{"compound": "Zn3CoN", "space_group": "P4/mmm, tetragonal", "system": "-2% axial strain in the [001] direction", "method": "DFT (PBEsol)", "cell volume per atom [A^3/atom]": 12.3}
{"compound": "YNi3Cu2", "space_group": "P6/mmm, hexagonal", "system": "+0.75% equibiaxial strain in (0001)", "method": "DFT (PBEsol)", "density of states N(E) averaged over approximately EF ± 0.2 eV [states/eV per atom]": 0.699, "E_strain [meV per atom]": 1.313, "average in-plane stress (σxx + σyy)/2 (tensile > 0) [GPa]": 2.064}
{"compound": "TlScF6", "space_group": "R-3, rhombohedral", "system": "+2.4% axial strain in the [0001] direction", "method": "DFT (r2SCAN)", "static k value": 8.5}
{"compound": "ordered PtSi0.25Ge0.75", "space_group": "Pmm2, orthorhombic", "system": "in the Sn4SiGe3 lattice", "method": "DFT-LDA", "density of states N(E) averaged over approximately EF ± 0.2 eV [states/eV per atom]": 0.859}
{"compound": "Ti2RuSi2", "space_group": "Immm, orthorhombic", "system": "-0.8% equibiaxial strain in (001)", "method": "DFT (PBEsol)", "cell volume per atom [A^3/atom]": 14.3}
{"compound": "Z-phase TaCrN", "method": "mBEEF", "remark": "doubtful", "density of states N(E) averaged over approximately EF ± 0.4 eV [states/eV per atom]": 0.304}
{"compound": "ordered In0.75Al0.25As0.5Sb0.5", "space_group": "Cmm2, orthorhombic", "system": "+0.5% axial strain in the [010] direction", "method": "DFT (r2SCAN)", "cell volume per atom [A^3/atom]": 30.3}
{"compound": "CaNi2P2", "space_group": "Fmmm", "system": "on the lattice of SmNi2P2", "method": "DFT (r2SCAN)", "density of states N(E) averaged over approximately EF ± 0.4 eV [states/eV per atom]": 0.512}
{"compound": "Zr6Cr3Ir2Pt", "space_group": "Cmmm, orthorhombic", "method": "hybrid DFT (HSE06)", "remark": "doubtful", "heat of formation [eV atom⁻¹]": -0.38}
{"compound": "MgSc3C", "space_group": "Pm-3m, cubic", "method": "DFT-LDA", "cell volume per atom [A^3/atom]": 18.4}
{"compound": "InGa3Al2Sb6", "space_group": "P3m1", "method": "DFT (PBEsol)", "lowest optical phonon frequency at Γ (imaginary shown as negative) [cm-1]": 25.90, "κl,avg (300 K) [W/m·K]": 11.12, "lattice thermal conductivity κ⊥ (normal to c) at room temperature [W/m·K]": 12.97, "isotopically pure lattice thermal conductivity κ_pure at room temperature, averaged over x, y and z [W/m·K]": 11.25}
{"compound": "W3Zn", "space_group": "Pm-3n", "method": "WC", "density of states N(E) averaged over approximately EF ± 0.2 eV [states/eV per atom]": 0.419}